Simulation summary

compound & method & result \\
\hline
insertion Sn(CH$_3$)$_4$(g) + SiCl$_2$(g) → Sn(SiCl$_2$CH$_3$)(CH$_3$)$_3$(g) & ωB97X-D3(BJ) & Sn···C separation in the product after cleavage of this bond 3.79 Å; MBO of the broken Sn–C bond in the product 0.00; newly formed Sn–Si bond distance in the product 2.53 Å; BO_Mayer(Sn–Si) of the new bond in the product 0.85; newly formed Si–C bond distance in the product 1.86 Å; BO_Mayer(Si–C) of the new bond in the product 1.16 \\
the gas-phase protolysis Sn(CH3)2(OH)2 + H2O → Sn(CH3)(OH)3 + CH4 & ωB97X-D3(BJ) & R_Sn–C (reacting bond in reactant 1) 2.11 Å; BO_Mayer(Sn–C) of the reacting bond in reactant 1 1.05; q$_{Hirshfeld}$(Sn) in the first reactant 0.66 e; reacting H-O bond distance in reactant 2 0.96 Å; MBO of the reacting H–O bond in reactant 2 1.00 \\